Simulation summary

tetragonal Mn6AlSi (P4/mmm, #123), (112)-oriented surface by r²SCAN => surface energy 1.76 J/m²
hexagonal B23C18N23 (P-6m2, #187), (0001)-oriented surface by r²SCAN => surface energy 0.05 J/m²
monoclinic HgAl2SiO6 (C2, #5), (110)-oriented surface by r²SCAN => surface energy 0.90 J/m²
Mg2HgAs2 (Ibca), (001) surface by r²SCAN (remark: perhaps lowered by a distortion) => surface energy 0.60 J/m²
cubic Y2Ir (Fm-3m, #225), (111)-oriented surface by r²SCAN => surface energy 0.91 J/m²
triclinic Zn8Be8Ge16PN31 (P1, #1), (110)-oriented surface by r²SCAN => surface energy 1.82 J/m²
monoclinic Mg13TeS12 (C2/m, #12), (001)-oriented surface by r²SCAN (remark: may be polar) => surface energy 1.10 J/m²
Tl2Ti2O5 (C2/m), (001) surface by r2SCAN+U+rVV10 => surface energy 0.31 J/m²
rhombohedral KTiO(OH)3 (R3, #146), (12-32)-oriented surface by r²SCAN (remark: perhaps lowered by a distortion) => surface energy 0.37 J/m²
monoclinic LiCu3BeSi2SeS6 (Cc, #9), (111)-oriented surface by r²SCAN (remark: may be polar) => surface energy 0.46 J/m²
monoclinic MgBeSi2N4 (Pc, #7), (230)-oriented surface by r2SCAN+rVV10 (remark: may be polar) => surface energy 2.62 J/m²
KBiO(SO4) (P-1), (010) surface by r²SCAN => surface energy 0.27 J/m²
orthorhombic W26C27 (Amm2, #38), (031)-oriented surface by r²SCAN => surface energy 3.61 J/m²
LiBi3SiO7 (P63), (10-10) surface by r²SCAN (remark: perhaps lowered by a distortion) => surface energy 0.53 J/m²
monoclinic manganese(II) thiocyanate (C2/m, #12), (001)-oriented surface by r2SCAN+rVV10 => surface energy 0.12 J/m²
TlW3Te3 (P63/m), (11-20) surface by r2SCAN+rVV10 => surface energy 0.33 J/m²